tetragonal Cu₄ZnGe₂ (No. 123)
functional: HSE06
theoretical bandgap energy: 0.00 eV